DFT results

* N dangling bond (backed by two Si) near the interface of SiO2 on Si3N4 (model 2), 1.6 Å deep in a-Si$_3$N$_4$, measured from interface 2: HISS (remark: one site in one model; shallow levels aren't counted) preferred charge state for a Fermi level at the valence band top of amorphous Si$_3$N$_4$ 0.00 e, stable defect charge for the Fermi level at the bottom of the conduction band of amorphous Si$_3$N$_4$ -1 e